NbP (space group I4$_{1}$md), uniaxial [110] strain of -2% / PET-OMAD-S (machine-learned potential) / softest optical mode frequency at q = 0 (negative if unstable) 171.2 cm^-1
MoSSe, 2D form, biaxial in-plane strain ε = -3% / GFN1-xTB (tight binding) / softest optical mode frequency at q = 0 (negative if unstable) 109.0 cm^-1
PbH$_{2}$ (space group P4$_{2}$/mnm), at 16 GPa / DFT (PBE) / softest optical mode frequency at q = 0 (negative if unstable) -482.3 cm^-1
HfTiSO (space group P3m1) / SevenNet-0 (machine-learned potential) / softest optical mode frequency at q = 0 (negative if unstable) 116.5 cm^-1